compound, space group, system, functional, remark, result
cubic ZrCu2Zn, Fm-3m, geometry optimized at the r²SCAN level, LAK + Boltzmann transport with a constant mean free path, not checked against measurements, "three-axis-averaged transverse orbital Δρ/ρ(0) at Bℓ = 100 T nm (ℓ the mean free path) 0.88 %; three-axis-averaged transverse orbital Δρ/ρ(0) at Bℓ = 1000 T nm (ℓ the mean free path) 46 %; longitudinal orbital magnetoresistance Δρ/ρ at Bℓ = 100 T nm, averaged over three axes 0.21 %; longitudinal orbital magnetoresistance Δρ/ρ at Bℓ = 1000 T nm, averaged over three axes 4.2 %"
"amorphous InGaZnO4 with an O vacancy, quenched at a rate of 3 K/ps", -, averaged over O sites with 2 In + 2 Zn neighbours, DFT (r2SCAN), a learned potential made the glass; not checked against measurements, site energy relative to the O-site mean in charge state +2 -0.02 eV
"octafluorocyclobutane adsorbed on hydroxylated α-Al2O3(0001), with 15.3 bridging OH per nm²", -, 0.73 intact molecules per nm², rev-vdW-DF2//r²SCAN+rVV10, not checked against measurements, binding energy to the surface (negative if bound) -0.34 eV
"Si(100)-(2×1), with one OH and one H on each dimer, and every OH on the same side of the row", -, "band of the bend of SiH bonded to three Si (4 modes per cell) at the reacting site before the step O-H* + MoO2Cl2 → O-MoO2Cl* + HCl, 1.2 nm² cell", DFT-PBEsol, not checked against measurements, "infrared intensity I⊥ (per cell, field perpendicular to the surface plane) 0.4 km/mol"